Computed values

crystal & symmetry & system & theory & E$_{g}$,dir − E$_{g}$ (G0W0 on r2SCAN) [eV] \\
\hline
ordered Mg$_{0.5}$Zn$_{0.5}$O & No. 166 & - & G0W0 from r2SCAN & 0.44 \\
LiO$_{2}$Ta & No. 194 & start: r²SCAN & G0W0 from r2SCAN & 0.00 \\